Computed values

Calculations on a neutral Al vacancy (8-fold site) in HfTiCo2Cu2Al2 (space group P-4m2) (32-atom cell, from the pure elements) with optPBE-vdW (remark: doubtful: it includes the strain energy of another functional's geometry) yield a formation energy E_f of 2.93 eV.
With SevenNet-0 (machine-learned potential), we obtain for a neutral Li interstitial in Pt5S3Se6Te (space group P3m1) (45-atom cell, from the pure elements) (remark: doubtful: it includes the strain energy of another functional's geometry) a formation energy E_f of -1.46 eV.
Calculations on the neutral N interstitial in Cr5S8 (space group C2/m) (in the chromium-rich limit, using a cell of 26 atoms) with rMS-RPBEl (remark: not the ground state; doubtful: it includes the strain energy of another functional's geometry) yield a formation energy E_f of 2.87 eV.
Calculations on a neutral Ag vacancy defect (6-fold site) in Sr3Ag8In3 (space group C2/m) (supercell size: 28 atoms, reference: pure elements) with PBEsol yield a formation energy E_f of 0.54 eV.
Calculations on a neutral Mg vacancy defect in MgCd2SeTe2 (space group C2) (supercell size: 24 atoms, reference: pure elements) with MS0 (remark: doubtful: it includes the strain energy of another functional's geometry) yield a formation energy E_f of 3.39 eV.
Calculations on neutral Ti on the K site (site 1 of 2) in K2TiWN4 (space group I-4) (supercell size: 40 atoms, reference: pure elements) with HSE06 (remark: doubtful: it includes the strain energy of another functional's geometry) yield a formation energy E_f of 3.03 eV.
With PBEsol, we obtain for neutral Al on the Sb site in In3AlP3Sb (space group Pm) (supercell size: 32 atoms, reference: pure elements) a formation energy E_f of 1.47 eV.
With r²SCAN+rVV10, we obtain for a neutral Ti vacancy defect in ZrTi2Fe3 (space group P4/mmm) (supercell size: 54 atoms, reference: pure elements) (remark: doubtful) a formation energy E_f of 4.43 eV.